crystal, symmetry, method, result
ordered BaZr0.75Ti0.25O3, "I4mm, No. 107", DFT (r2SCAN), band gap's slope at 300 K (by vibrations at a fixed lattice) -0.13 meV/K; band gap's zero point shift (by vibrations at a fixed lattice) -432 meV; band gap's shift at 300 K (by vibrations at a fixed lattice) -409 meV
ordered Sc0.25Ga0.75N, "Cm, No. 8", DFT (r2SCAN), band gap's slope at 300 K (by thermal expansion) -0.08 meV/K; band gap's zero point shift (by thermal expansion) -48 meV; band gap's shift at 300 K (by thermal expansion) -58 meV
zinc-blende BeSe, -, DFT (r2SCAN), band gap's slope at 300 K (by vibrations at a fixed lattice) -0.33 meV/K; band gap's zero point shift (by vibrations at a fixed lattice) -155 meV; band gap's shift at 300 K (by vibrations at a fixed lattice) -208 meV
BeP2, "C2/c, No. 15", DFT (r2SCAN), band gap's slope at 300 K (by vibrations at a fixed lattice) -0.25 meV/K; band gap's zero point shift (by vibrations at a fixed lattice) -99 meV; band gap's shift at 300 K (by vibrations at a fixed lattice) -137 meV